First-principles data

RuRh3Be16Al4 in P3m1, trigonal was studied in r²SCAN, where its ρ_ph(300 K) along the best-conducting direction (r2SCAN) equals 15.80 μΩ·cm, its resistivity anisotropy ρ_max/ρ_min (r2SCAN) equals 2.18, its phonon-limited resistivity at 77 K from the Ziman formula (r2SCAN) equals 0.89 μΩ·cm, its temperature coefficient of the phonon-limited resistivity at room temperature equals 0.543 % per K, its electron transport lifetime τ_tr at room temperature (Drude model, r2SCAN) equals 38.3 fs and its ħω_p (r²SCAN) equals 2.57 eV.
Within AMSET without the carriers' screening of phonons (r2SCAN's bands fitted to HSE06's, with spin-orbit coupling), Cs2CuSbCl6 in Fm-3m (temperature: 300, bands: hse06, carriers: electrons, doping: 19) is found to have a μ_n at room temperature from AMSET of 23 cm²/(V s), a μ_e (AMSET, 300 K, second-best axis) of 23 cm²/(V s), a ratio of POP to total scattering rate for electrons in the pristine crystal at room temperature of 97 %, a 1/τ_POP (electrons, pure crystal, 300 K) of 189.9 per ps, an AMSET carrier mobility at an n-type doping level of 10¹⁹ cm⁻³ and T = 300 K of 21 cm²/(V s) and an electrical conductivity at an electron concentration of 10¹⁹ cm⁻³ and 300 K (AMSET) of 33 S/cm.
Within r2SCAN+rVV10, CuCdBeAlTe4 in I-4, tetragonal (temperature: 300) is found to have a lattice thermal conductivity κ_L in the c direction at room temperature from the phonon BTE with the r2SCAN functional of 7.07 W/(m·K).
Within r2SCAN+rVV10, Sb4O4BrF3 in Pc, monoclinic is found to have an incompressibility of 26 GPa.
Within r²SCAN, Cu15Zn8GeS24 in P3m1, trigonal (wavelength: 555, thickness: 200) is found to have a reflectance contrast between polarisations at 555 nm of 1 points.
Tl3InTeSe3 in Cm, monoclinic was studied in r2SCAN+rVV10, where its shear modulus μ equals 15 GPa and its E equals 38 GPa.
AlS2 in P-3m1, trigonal was studied in rev-vdW-DF2, where its formation energy equals -0.73 eV per atom.
Within r2SCAN, for the best-conducting or the mean polarisation, Mg14GeO13 in R-3m is found to have a ħω at interband Im ε = 1 (best-conducting or mean polarization) of 1.79 eV and a ħω_p of the lowest plasmon (most conductive polarisation or polarisation average) of 1.67 eV.